Simulation summary

r²SCAN predicts that La$_5$Y$_2$In [Fmm2] has a number of 5d electrons per lanthanum atom in filled states of 2.4, a band center ε_5d − E$_F$ of occupied La states of -1.00 eV, a number of 4f electrons per lanthanum atom in filled states of 0.1, a band center ε_4f − E$_F$ of occupied La states of -0.60 eV, a number of 4d electrons per yttrium atom in filled states of 1.8 and a band center ε_4d − E$_F$ of occupied Y states of -0.85 eV.
r²SCAN predicts that Mg$_2$RuGe [P6$_3$/mmc] has a DOS(E$_F$) of 0.53 per eV per atom.
r²SCAN predicts that K4Np3MoO12 [Im-3m] has a calculated band-gap energy of 0.82 eV.
r2SCAN+rVV10 gives Ba$_5$O$_4$ [I4/m] a DOS(E$_F$) of 0.31 per eV per atom.
r2SCAN+rVV10 gives KBeScTe$_3$ [Cmcm] a Be quadrupolar coupling constant C$_Q$ (absolute value) of 0.233 MHz, a highest Be NQR frequency of 0.134 MHz, a scandium electric field gradient (V$_{zz}$) of 1.88 ×10²¹ V/m², an EFG asymmetry (Sc) of 0.42, a Sc quadrupolar coupling constant C$_Q$ (absolute value) of 9.99 MHz and a highest Sc NQR frequency of 2.10 MHz.
r2SCAN+U+rVV10 predicts that Rb$_2$NaCu$_2$Cl$_6$ [C2/m] has a shortest Cu–Cl bond length of 2.18 angstrom, a shortest Na–Cl bond length of 2.72 angstrom and a shortest Rb–Cl bond length of 3.27 angstrom.
r²SCAN predicts that La2CoZnIn [P4/mmm] has a La 5d PDOS at E$_F$ (states/eV/La atom) of 0.50, a La 4f PDOS at E$_F$ (states/eV/La atom) of 0.092, a Co 3d PDOS at E$_F$ (states/eV/Co atom) of 0.50, a Zn 3d PDOS at E$_F$ (states/eV/Zn atom) of 0.009, an In 5s PDOS at E$_F$ (states/eV/In atom) of 0.024 and an In 5p PDOS at E$_F$ (states/eV/In atom) of 1.21.
GW (G0W0@r2SCAN) predicts that Sr3GeO [Pnma] has a calculated band-gap energy of 0.99 eV.